[r2SCAN meta-GGA] Sc5RhPd4 (space group P4/mmm): average volume per atom = 17.7 Å³ per atom